r2SCAN meta-GGA gives the 99Ru Mössbauer spectrum of Y5Ru3Ga2 [I213] a Ru isomer shift relative to Ru metal of 0.04 mm/s, a Ru quadrupole coupling constant of -1.15 mm/s, an electric field gradient (EFG) V_zz at ruthenium nuclei of -14.9 ×10²¹ V/m² and an electric field gradient asymmetry η at the ruthenium nucleus of 0.90. r2SCAN meta-GGA predicts that Ru-99 Mossbauer data on filled skutterudite EuRu4Sb12 has a Ru isomer shift relative to Ru metal of -0.51 mm/s, a Ru quadrupole coupling constant of 0.46 mm/s, an electric field gradient (EFG) V_zz at ruthenium nuclei of 5.89 ×10²¹ V/m² and an electric field gradient asymmetry η at the ruthenium nucleus of 0.00. r2SCAN meta-GGA predicts that Ru-99 Mossbauer data on Heusler Ru2TaAl has a Ru isomer shift relative to Ru metal of -0.27 mm/s and a Ru quadrupole coupling constant of 0.00 mm/s. r²SCAN+rVV10 predicts that the 99Ru Mössbauer spectrum of C6H5Cl3KNO5Ru [P-1] has a Ru isomer shift relative to Ru metal of -0.27 mm/s, a Ru quadrupole coupling constant of 0.26 mm/s, an electric field gradient (EFG) V_zz at ruthenium nuclei of 3.30 ×10²¹ V/m² and an electric field gradient asymmetry η at the ruthenium nucleus of 0.36. r2SCAN meta-GGA gives Ru-99 Mossbauer data on La2CoRu2 [Immm, no. 71] a Ru isomer shift relative to Ru metal of 0.09 mm/s, a Ru quadrupole coupling constant of -0.85 mm/s, an electric field gradient (EFG) V_zz at ruthenium nuclei of -11.0 ×10²¹ V/m² and an electric field gradient asymmetry η at the ruthenium nucleus of 0.39. r2SCAN meta-GGA gives Ru-99 Mossbauer data on BaRuAl4 [Pmma, no. 51] a Ru isomer shift relative to Ru metal of -0.22 mm/s, a Ru quadrupole coupling constant of 0.41 mm/s, an electric field gradient (EFG) V_zz at ruthenium nuclei of 5.30 ×10²¹ V/m² and an electric field gradient asymmetry η at the ruthenium nucleus of 0.05. r2SCAN meta-GGA predicts that Ru-99 Mossbauer data on La6Co2Ru [C2/m, no. 12] has a Ru isomer shift relative to Ru metal of 0.41 mm/s, a Ru quadrupole coupling constant of -0.36 mm/s, an electric field gradient (EFG) V_zz at ruthenium nuclei of -4.60 ×10²¹ V/m² and an electric field gradient asymmetry η at the ruthenium nucleus of 0.28. r2SCAN meta-GGA predicts that the 99Ru Mössbauer spectrum of Nb14RuPt [Cmmm] has a Ru isomer shift relative to Ru metal of 0.05 mm/s, a Ru quadrupole coupling constant of 0.96 mm/s, an electric field gradient (EFG) V_zz at ruthenium nuclei of 12.4 ×10²¹ V/m² and an electric field gradient asymmetry η at the ruthenium nucleus of 0.33. r2SCAN meta-GGA gives Ru-99 Mossbauer data on Sr3Ru4O12 [I4/mmm, no. 139] a Ru isomer shift relative to Ru metal of -0.19 mm/s and a Ru quadrupole coupling constant of 0.08 mm/s. r2SCAN meta-GGA predicts that Ru-99 Mossbauer data on full-Heusler Ru2TiGa has a Ru isomer shift relative to Ru metal of -0.35 mm/s and a Ru quadrupole coupling constant of 0.00 mm/s. r2SCAN meta-GGA gives the 99Ru Mössbauer spectrum of SrRu2C2 [Fddd] a Ru isomer shift relative to Ru metal of -0.15 mm/s, a Ru quadrupole coupling constant of 0.44 mm/s, an electric field gradient (EFG) V_zz at ruthenium nuclei of 5.67 ×10²¹ V/m² and an electric field gradient asymmetry η at the ruthenium nucleus of 0.53. r2SCAN meta-GGA gives Ru-99 Mossbauer data on Sc6RuAl3 [P21/m, no. 11] a Ru isomer shift relative to Ru metal of 0.02 mm/s, a Ru quadrupole coupling constant of -0.49 mm/s, an electric field gradient (EFG) V_zz at ruthenium nuclei of -6.27 ×10²¹ V/m² and an electric field gradient asymmetry η at the ruthenium nucleus of 0.78. r2SCAN meta-GGA gives the 99Ru Mössbauer spectrum of Ni3Ru2Pt4 [C2/m] a Ru isomer shift relative to Ru metal of -0.28 mm/s, a Ru quadrupole coupling constant of 0.13 mm/s, an electric field gradient (EFG) V_zz at ruthenium nuclei of 1.66 ×10²¹ V/m² and an electric field gradient asymmetry η at the ruthenium nucleus of 0.96. r2SCAN meta-GGA gives Ru-99 Mossbauer data on La2Ni3RuSn4 [P-4m2, no. 115] a Ru isomer shift relative to Ru metal of -0.48 mm/s, a Ru quadrupole coupling constant of -0.27 mm/s, an electric field gradient (EFG) V_zz at ruthenium nuclei of -3.53 ×10²¹ V/m² and an electric field gradient asymmetry η at the ruthenium nucleus of 0.00. r2SCAN meta-GGA gives Ru-99 Mossbauer data on RuRh2Au [P4/mmm, no. 123] a Ru isomer shift relative to Ru metal of 0.00 mm/s, a Ru quadrupole coupling constant of -0.18 mm/s, an electric field gradient (EFG) V_zz at ruthenium nuclei of -2.33 ×10²¹ V/m² and an electric field gradient asymmetry η at the ruthenium nucleus of 0.00. r2SCAN meta-GGA predicts that the 99Ru Mössbauer spectrum of Na3RuO5 [P3121] has a Ru isomer shift relative to Ru metal of 0.67 mm/s, a Ru quadrupole coupling constant of 1.98 mm/s, an electric field gradient (EFG) V_zz at ruthenium nuclei of 25.5 ×10²¹ V/m² and an electric field gradient asymmetry η at the ruthenium nucleus of 0.72. r2SCAN meta-GGA predicts that Ru-99 Mossbauer data on SmRu3B2 [P6/mmm, no. 191] has a Ru isomer shift relative to Ru metal of -0.18 mm/s, a Ru quadrupole coupling constant of -0.51 mm/s, an electric field gradient (EFG) V_zz at ruthenium nuclei of -6.58 ×10²¹ V/m² and an electric field gradient asymmetry η at the ruthenium nucleus of 0.89. r2SCAN meta-GGA gives Ru-99 Mossbauer data on RuV3S6 [P6322, no. 182] a Ru isomer shift relative to Ru metal of -0.59 mm/s, a Ru quadrupole coupling constant of 0.34 mm/s, an electric field gradient (EFG) V_zz at ruthenium nuclei of 4.40 ×10²¹ V/m² and an electric field gradient asymmetry η at the ruthenium nucleus of 0.00. r2SCAN meta-GGA gives the 99Ru Mössbauer spectrum of Ta2V3Ru [R-3m] a Ru isomer shift relative to Ru metal of 0.36 mm/s, a Ru quadrupole coupling constant of 0.07 mm/s, an electric field gradient (EFG) V_zz at ruthenium nuclei of 0.86 ×10²¹ V/m² and an electric field gradient asymmetry η at the ruthenium nucleus of 0.00. r2SCAN meta-GGA gives Ru-99 Mossbauer data on LaCoRuP2 [I-4m2, no. 119] a Ru isomer shift relative to Ru metal of -0.26 mm/s, a Ru quadrupole coupling constant of 0.07 mm/s, an electric field gradient (EFG) V_zz at ruthenium nuclei of 0.91 ×10²¹ V/m² and an electric field gradient asymmetry η at the ruthenium nucleus of 0.00. r2SCAN meta-GGA gives Ru-99 Mossbauer data on Ag3RuBr2F6 [C2/m, no. 12] a Ru isomer shift relative to Ru metal of -0.03 mm/s, a Ru quadrupole coupling constant of -0.29 mm/s, an electric field gradient (EFG) V_zz at ruthenium nuclei of -3.70 ×10²¹ V/m² and an electric field gradient asymmetry η at the ruthenium nucleus of 0.12. r2SCAN meta-GGA gives the 99Ru Mössbauer spectrum of alpha-RuP4 [P21/c] a Ru isomer shift relative to Ru metal of -0.33 mm/s, a Ru quadrupole coupling constant of 0.92 mm/s, an electric field gradient (EFG) V_zz at ruthenium nuclei of 11.9 ×10²¹ V/m² and an electric field gradient asymmetry η at the ruthenium nucleus of 0.68. r2SCAN meta-GGA gives Ru-99 Mossbauer data on Ni4RuPt3 [C2/m, no. 12] a Ru isomer shift relative to Ru metal of -0.22 mm/s, a Ru quadrupole coupling constant of 0.14 mm/s, an electric field gradient (EFG) V_zz at ruthenium nuclei of 1.85 ×10²¹ V/m² and an electric field gradient asymmetry η at the ruthenium nucleus of 0.26. r2SCAN meta-GGA predicts that Ru-99 Mossbauer data on RbMnRu2O8 [P-1, no. 2] has a Ru isomer shift relative to Ru metal of 0.39 mm/s, a Ru quadrupole coupling constant of 0.52 mm/s, an electric field gradient (EFG) V_zz at ruthenium nuclei of 6.77 ×10²¹ V/m² and an electric field gradient asymmetry η at the ruthenium nucleus of 0.58.